DFT results

With r²SCAN with a full core hole, we obtain for an O atom (of a hydroxyl; neighbours In at 2.14 Å (which has 5 O), In at 2.28 Å (5 O), In at 2.34 Å (6 O); H at 1.027 Å; 1.03 Å from the defect) at interstitial H (charge +1; as a hydroxyl; nearest metals In at 2.6 Å, In at 2.7 Å, In at 2.7 Å, In at 2.9 Å and In at 2.9 Å) in amorphous In2O3 (remark: such values missed their lab check; a learned potential made the glass) a chemical shift of the O K absorption edge onset vs. the same atom with the defect absent of 1.64 eV and an O K-edge absorption centroid shift relative to the same atom without the defect of 0.99 eV.